Computed values

the reaction Mo(CO)2* → Mo(CO)* + CO* on Mo(110) by optB88-vdW//rev-vdW-DF2 (remark: this method puts whole depositions too far uphill) => ΔE_rxn (species adsorbed separately) 0.44 eV
clean ruthenium (0001) surface, reaction HfCp2Cl2 → Hf(C5H5)2Cl* + Cl* (HfCp2Cl2 = dichlorobis(cyclopentadienyl)hafnium) at a full inhibitor layer of acetic acid (bound by AcOH → C2H3O2* + ½ H2; 7.6 per nm²), less one molecule per cell,, slab cell with a surface area of 1.57 nm² by optB88-vdW//r2SCAN+rVV10 (remark: not checked against measurements; a product has no bond to the surface, and might desorb) => energy change of reaction from isolated reactants to adsorbed products -0.08 eV
MoSi2(10-11) surface reaction SiHBr2* → SiHBr* + Br* (hexagonal crystal structure, Si-terminated slab) by rev-vdW-DF2 (remark: not checked against measurements; the surface itself rearranges) => ΔE_rxn (species adsorbed separately) -0.68 eV
amorphous HfO2 with 6.7 OH per nm², reaction Hhfac → hfac* + H* (by O-H scission; Hhfac = hexafluoroacetylacetone (enol)), 1.19 nm² cell by optB88-vdW//r2SCAN+rVV10 (remark: not checked against measurements; one patch of a glass that a learned potential made) => energy change of reaction from isolated reactants to adsorbed products -1.78 eV
CHCF2* → CCF2* + H* on Ir(111) by optB88-vdW//rev-vdW-DF2 (remark: not checked against measurements) => ΔE_rxn (species adsorbed separately) -0.09 eV
bare Cu(111), reaction Mo(MeCp)(CO)2(NO) → Mo(MeCp)(CO)(NO)* + CO* (Mo(MeCp)(CO)2(NO) = dicarbonyl(methylcyclopentadienyl)(nitrosyl)molybdenum), 0.88 nm² cell by rev-vdW-DF2//r2SCAN+rVV10 (remark: not checked against measurements) => energy change of reaction from isolated reactants to adsorbed products -1.26 eV
SiF3* → SiF2* + F* on W(110) by r2SCAN+rVV10//rev-vdW-DF2 (remark: not checked against measurements) => ΔE_rxn (species adsorbed separately) 0.28 eV
amorphous SiO2 surface with an OH density of 4.1 nm⁻², reaction O-H* + PH2(tBu) → O-PH2* + isobutane (PH2(tBu) = (tert-butyl)phosphine), slab cell with a surface area of 1.45 nm² by ωB97M-V//r2SCAN+rVV10 (remark: not checked against measurements; one patch of a glass that a learned potential made; the slab has a lower form) => net reaction energy with reactants and products at infinite separation -0.40 eV
the reaction CH3C(O)O* + O* → CH2C(O)O* + OH* on Rh(211) by rev-vdW-DF2 (remark: not checked against measurements) => ΔE_rxn (species adsorbed separately) 0.20 eV
otherwise chlorine-covered silicon (001)-(2×1) surface, reaction H* + H* → H2(g) (recombinative desorption) at the two atoms of one dimer (Ge-H and Ge-H), lateral cell area of 2.36 nm² by r2SCAN+rVV10 (remark: not checked against measurements) => reaction energy with products at infinite separation 1.56 eV, energy of reaction to the adsorbed products (desorption not included) 1.46 eV, energy required to desorb the gaseous product 0.10 eV
reaction Mo((CH3)3CN)2(N(CH3)2)2(NH2)* → Mo((CH3)3CN)2(HN(CH3)2)(N(CH3)2)(NH)* on Mo/N-terminated β-Mo2N(001) by RPBE//rev-vdW-DF2 (remark: this method puts whole depositions too far uphill) => ΔE_rxn (species adsorbed separately) 0.08 eV
splitting of Rh(CH3)F5* into RhF5* + CH3* on the mixed aluminum/rhodium-terminated RhAl(110) surface by optB88-vdW//rev-vdW-DF2 (remark: this method puts whole depositions too far uphill) => ΔE_rxn (species adsorbed separately) -1.27 eV
Si(111), with one H on each top Si atom, etch step (*Si)3SiH + Cl2(g) → (*Si)2SiHCl + *SiCl (Cl2 breaking the Si-Si back bond), 1.15 nm² cell by rev-vdW-DF2//r2SCAN+rVV10 (remark: not checked against measurements; a ligand bridges two atoms, which the equation doesn't show; other bonds change too) => energy of the product relative to the separated reactants -0.58 eV
Al(Me-amd)Cl* → AlCl* + Me-amd* on the Al/Ni-terminated NiAl(110) surface, Me-amd: N,N'-dimethylacetamidinate by rev-vdW-DF2 (remark: this method puts whole depositions too far uphill) => ΔE_rxn (species adsorbed separately) 0.54 eV
a-Si3N4 with coverages of 4.3 nm⁻² for F and 4.3 nm⁻² for NH, etch step (*N)3SiF + H2O(g) → (*N)2SiF(OH) + *NH (H2O breaking the Si-N back bond), Si site with initial bond lengths Si-F 1.58 Å and Si-N 1.73, 1.77, 1.80 Å, breaking the 1.80 Å bond, 1.16 nm² cell by rev-vdW-DF2//r2SCAN+rVV10 (remark: not checked against measurements; its edge-sharing tetrahedra may be unusually reactive; one patch of a glass that a learned potential made; one site of one small amorphous model; the surface is metastable, as it has a lower form) => energy change on forming the product from the separated reactants -1.48 eV